Computed values

When Sn2S3Te (P21/m) is calculated with PBE+D3(BJ), the average distance from Te to its 3 nearest neighbors is 2.933 Å.

We ran DFT (r2SCAN) on IrTeSe (#8) and found that its average distance from Te to its 3 nearest neighbors is 2.619 Å and its average distance from Se to its 3 nearest neighbors is 2.555 Å.

We ran r²SCAN+D3(BJ) on HfSnTe4 (P2/m) and found that its average distance from Te to its 3 nearest neighbors is 2.923 Å.

When Cr$_5$Te$_3$S$_5$ (#8) is calculated with DFT (PBEsol), the average distance from Te to its 3 nearest neighbors is 2.635 Å and the average distance from S to its 3 nearest neighbors is 2.400 Å.